First-principles data

| formula | case | theory | remark | result |
|---|---|---|---|---|
| N-doped amorphous In-Ga-O (one N_O, In:Ga = 2:1) | site: O, original coordination: 4 In (2.12, 2.15, 2.24, 2.26 Å) | HSE06 (relaxed in HSE06) | a learned potential made the glass; not checked against measurements, and a related check on crystals missed; one site in one model | correlation energy U including structural relaxation -0.47 eV |
| bare TiN(100) | reaction [C4H9S]* + Mo(cht)(CO)3 → [C4H9S]Mo(cht)(CO)2* + CO (Mo(cht)(CO)3 = tricarbonyl(cycloheptatriene)molybdenum) at a full inhibitor layer of butanethiol (bound by BuSH → C4H9S* + ½ H2; 5.6 per nm²), 1.78 nm² cell, gas at 10 Pa | transition-state theory on rev-vdW-DF2//r²SCAN+rVV10 | not checked against measurements; from a constrained structure, not a true saddle; the reference layer relaxed to a lower form; with estimated vibrations | base-10 logarithm of the reactive sticking coefficient, 250 °C -58.1 |
| the reaction CH3CH* → CH2CH* + H* on Co/Si-terminated CoSi(100) | - | RPBE//rev-vdW-DF2 | not checked against measurements | ΔE$_r$ (each adsorbed species calculated separately) -0.06 eV |
| Y-substituted polar orthorhombic ZrO$_2$ with Y on 6.25% of cation sites and 1.56% of the O sites vacant to compensate it | (001) film biaxially strained by +3%, one Zr$_{30}$Y$_2$O$_{63}$ SQS, P reversal in 32 f.u., lowest path found, path unconstrained | DFT (LDA) | not checked against measurements; the path passes a structure below both polar states; its saddle is one of uniform reversal | barrier height for polarization switching 18.8 meV per formula unit |